First-principles data

monoclinic RuAsSe (#14) was studied in PBEsol, where its volume per atom equals 17 A^3/atom.

Within SOGGA, tetragonal Hg₄STe₃ (#115) is found to have a C33 of 56.07 GPa, a C44 of 18.01 GPa and a ν_VRH of 0.370.

Within HSE06, the neutral boron vacancy in cubic MgRh₃B (#221) (supercell size: 35 atoms) is found to have a density of states within about 0.4 eV of the Fermi energy of 0.623 states/eV per atom.

Within TASK, the neutral silicon vacancy (site 1 of 3) in monoclinic Mg₃GeSi₄N₈ (#5) (supercell size: 32 atoms) is found to have a computed largest energy gap near the Fermi level of 0.799 eV and a computed E_gap (HOMO-LUMO) of 0.799 eV.

Within r2SCAN, a neutral N interstitial in BaBe2N2 (I4/mcm) (30-atom cell) is found to have a computed largest energy gap near the Fermi level of 0.531 eV and a computed E_gap (HOMO-LUMO) of 0.531 eV.

tetragonal NbSiSb (#129) was studied in AM05, where its density of states within about 0.2 eV of the Fermi energy equals 0.184 states/eV per atom.

Within r2SCAN, monoclinic Ti₅CuSb₂ (#15) is found to have a density of states within about 0.4 eV of the Fermi energy of 1.063 states/eV per atom.

Within BLYP, the (110) facet of monoclinic Y₂PdGe (#11) (thickness t = 10.0 Å) is found to have a WF of 4.0 eV.

rhombohedral La₃In₃Sc₂O₁₂ (#146) was studied in PBEsol, where its ΔH_f equals -2.8 eV/atom.

Within PET-OMat-S (machine-learned potential), P substituting for C in Mg2Rh6C (Fm-3m) (1 in 4) is found to have a substitutional energy of -1.3 eV.

The (112̄0) facet of trigonal Mg₂CdZnSe₄ (#156) (thickness t = 4.2 Å) was studied in r2SCAN+D3(BJ)-ATM, where its electron affinity equals 3.2 eV.

Within PBEsol, titanium substituting for hafnium in cubic HfZrCr₄ (#216) (substituted fraction x = 1/4) is found to have a substitutional energy of 0.1 eV.

Within PBEsol, the (110) facet of orthorhombic CaNiGa₂ (#63) (thickness t = 7.4 Å) is found to have a surface energy of 1.3 J m-2.

Within HSE06, the (010) facet of orthorhombic InBiO₄ (#65) (thickness t = 10.6 Å) is found to have an electron affinity of 7.2 eV.

The (100) facet of tetragonal IrAu₂Zn₅ (#139) (thickness t = 4.0 Å) was studied in r2SCAN+SOC (remark: doubtful: it includes the strain energy of another functional's geometry), where its surface energy equals 1.0 J m-2.

Within LDA, cubic BaCuAs (#198) is found to have a directionally averaged hole effective mass (harmonic mean) of 0.747 m_0.